Formula; Space group; Case; Functional; Remark; Result
behierite (TaBO4); -; -; DD-RSH-CAM with spin-orbit coupling; -; computed band gap 6.30 eV
Na4Li3Mo3O12Cl; P-43n, #218; -; DFT (r2SCAN); -; energy of formation -2.24 eV per atom
AlVO4; Cmcm; temperature: 300, mass of: Al, mass: 88.9; Boltzmann equation in the hybrid HSE06, with Al's mass set to 88.9; -; "share of the lattice thermal conductivity that is tunnelling between modes at 300 K by the Boltzmann equation in HSE06, with one element's mass changed 2.10 %; share of the heat-carrying phonons' scattering that is by four-phonon collisions at 300 K by the Boltzmann equation in HSE06, with one element's mass changed 2.8 %; free path beyond which half of the heat is carried at 300 K by the Boltzmann equation in HSE06, with one element's mass changed 67.3 nm; lattice thermal conductivity along a at 300 K by the Boltzmann equation in HSE06, with one element's mass changed 17.59 W/(m K); lattice thermal conductivity along b at 300 K by the Boltzmann equation in HSE06, with one element's mass changed 14.57 W/(m K); lattice thermal conductivity along c at 300 K by the Boltzmann equation in HSE06, with one element's mass changed 12.28 W/(m K)"
TlCuS; P4/nmm, #129; temperature: 900, bands: hse06, carriers: electrons, doping: 19; perturbation theory (r2SCAN); -; electronic permittivity, as AMSET was given it 12.7
PbZnO2; Ima2, #46; -; hybrid DFT (HSE06); -; volume 15.7 Å³ per atom
NiPtCr2O6; R3, #146; (10-14) surface plane; r2SCAN+U; may be polar; surface energy 1.85 J/m²
Li8Sb; P-3m1; -; the Boltzmann equation for a metal (r2SCAN, scaled by Ziman's formula, with PBEsol's spin-orbit correction); -; phonon-limited resistivity at 77 K by Ziman's formula 3.50 μΩ cm
MnCoSi4; C2/m; (110) surface, no spin; DFT (r2SCAN); -; work function 4.99 eV
TbPdSn; Pnma; -; DFT (r2SCAN); -; energy of formation -0.99 eV per atom
Li7Si2; P-3m1, #164; (10-10) surface plane; DFT (r2SCAN); -; surface energy 0.63 J/m²
ZrRhAs; F-43m, #216; temperature: 300; DFT (r2SCAN); -; lattice thermal conductivity along c at 300 K by the Boltzmann equation in r2SCAN 23.17 W/(m K)
LaGeAsO6; P312; -; DFT (r2SCAN); -; bulk modulus 167 GPa
CsZnInTe3; P4_12_12, #92; temperature: 300; Boltzmann equation in PET-MAD, on a structure that the potential relaxed and DFT didn't; -; "share of the lattice thermal conductivity that is tunnelling between modes at 300 K by the Boltzmann equation in a learned potential 20.85 %; share of the heat-carrying phonons' scattering that is by four-phonon collisions at 300 K by the Boltzmann equation in a learned potential 10.2 %; free path beyond which half of the heat is carried at 300 K by the Boltzmann equation in a learned potential 19.9 nm; lattice thermal conductivity along a at 300 K by the Boltzmann equation in a learned potential 0.67 W/(m K); lattice thermal conductivity along b at 300 K by the Boltzmann equation in a learned potential 0.67 W/(m K); lattice thermal conductivity along c at 300 K by the Boltzmann equation in a learned potential 1.20 W/(m K)"
Pb2ScNbO6; R3, #146; -; r2SCAN with independent particles and HSE06's gap, at long wavelengths; -; "long-wave birefringence by independent particles 0.039; long-wave refractive index by independent particles 2.37"
Ho2ReH6; Fm-3m, #225; -; DFT (r2SCAN); -; "density 9.72 g/cm³; states at Fermi level 0.49 per eV per atom"
SrLaSe2; P4/mmm, #123; -; DFT (r2SCAN); -; energy of formation -2.28 eV per atom